Calculated properties

Task: estimate the rev-vdW-DF2 result for the CH3CH2C(C)(O)CHCC/Ru(10-15) adsorption system.
Answer: shortest bond from adsorbate C to surface Ru 2.01 Å, shortest bond from adsorbate O to surface Ru 1.92 Å, longest C-C bond length within the adsorbate 1.55 Å and C-O bond length within the adsorbate 1.45 Å